Simulation summary

LN-type zinc metastannate, Nb_Sn, 7.14% Nb substitution; HSE06; theoretical widest band gap in the vicinity of the Fermi level: 3.170 eV; theoretical energy gap between occupied and unoccupied states: 0.000 eV; vs measured: undoped ZnSnO3 (R3c): band gap 3.4 eV
Li3ClI2 [Imm2], Te substituting for I, 1 in 10; HSE06; theoretical widest band gap in the vicinity of the Fermi level: 2.932 eV; theoretical energy gap between occupied and unoccupied states: 1.645 eV; net magnetic moment of the simulation cell (spin only): 1 μB; largest single-site spin moment (m_max): 0.485 μB